Calculated properties

CaHf8S16 (P-3m1)
functional: r2SCAN+rVV10
partial DOS of Ca 3d states at EF per eV and Ca atom: 0.12
partial DOS of Hf 5d states at EF per eV and Hf atom: 0.76
partial DOS of S 3p states at EF per eV and S atom: 0.10

LaMg3Co (P21/m)
functional: r2SCAN
interband contribution to ε2 at 3 eV: 11
interband contribution to ε2 at 5 eV: 3.8

La2AgInTe5 (Cmc21)
functional: r2SCAN+rVV10
volumetric mass density: 6.76 g/cm^3

Ir2Ni3Pt2 (C2/m)
functional: r2SCAN
absolute local spin moment on Ni including SOC: 0.88 Bohr magnetons
absolute local spin moment on Ir including SOC: 0.40 Bohr magnetons
absolute local spin moment on Pt including SOC: 0.27 Bohr magnetons
total spin magnetic moment with spin-orbit coupling: 3.80 μB per formula unit

C9H15NO4 (P-1)
functional: r2SCAN+rVV10 shifted to the HSE06 gap
index of refraction at 34° to the a-axis for a wavelength of 589 nm: 1.54
refractive index n at 30° from [010] (λ = 589 nm): 1.66
refractive index at 589 nm at 39° to the c axis: 1.79

AuBaGaIn2 (I4mm)
functional: r2SCAN
volume per atom: 26 Å³/atom

Ca4NiCo3Si8O24 (P1)
functional: r2SCAN+U shifted to the HSE06 gap
refractive index extrapolated to infinite wavelength: 1.72
electronic dielectric constant: 2.96
refractive index n (λ = 589 nm): 1.74
long-wavelength birefringence: 0.032
birefringence (λ = 589 nm): 0.034
Abbe number: 63

O8U3 (Ama2)
functional: r2SCAN+U
magnetic moment: 0.0 μ_B/atom

NASICON-type Fe2Na4O12P3
functional: HSE06
computed band gap: 0.4 eV

Hf5MnN6 (C2/m)
functional: r2SCAN
Fermi-level density of states g(EF) in the presence of SOC: 0.26 per eV per atom
atomisation energy per atom including spin-orbit effects: 6.88 eV per atom

Ca2O6TaW (P21/m)
functional: r2SCAN+U shifted to the HSE06 gap
computed optical absorption onset relative to Eg: 0.16 eV
E_onset (direct absorption, α = 10/μm): 1.94 eV
absorption coefficient at 589 nm from direct transitions: 20 per μm
ideal solar cell efficiency η (thickness L = 0.5 μm, direct absorption): 23.9 %

L10 PtZn
functional: r2SCAN
mean Bader effective charge QB of Pt: -0.67 e
mean Bader effective charge QB of Zn: 0.67 e

K3GeF7 (P4/mbm)
functional: r2SCAN
volume per atom: 15 Å³/atom

C5H8LiNO4 (P1)
functional: r2SCAN
r²SCAN energy gap without spin-orbit interaction: 5.50 eV

C37H18Cl12O6P2 (R3)
functional: r2SCAN+rVV10
average atomic basin volume of carbon from Bader analysis: 10.2 Å³
average atomic basin volume of hydrogen from Bader analysis: 6.6 Å³
average atomic basin volume of phosphorus from Bader analysis: 4.5 Å³
average atomic basin volume of oxygen from Bader analysis: 13.7 Å³
average atomic basin volume of chlorine from Bader analysis: 30.1 Å³

AtHfN (Pmmn)
functional: r2SCAN+rVV10 shifted to the HSE06 gap
refractive index na at 589 nm: 2.97
index of refraction for b-polarized light (589 nm): 2.56
refractive index along the c axis at 589 nm: 2.54